PW91 run on Li2In3Sn2Pb (Pmmm), +1.5% biaxial strain in the (001) plane finished: electronic density of states at the Fermi level N(EF) = 0.447 states/eV per atom, ⟨σ∥⟩ (tension positive) = 0.404 GPa
DFT-PBE run on TiNbO4 (I-4m2), at 7.5 GPa finished: electronic density of states at the Fermi level N(EF) = 0.649 states/eV per atom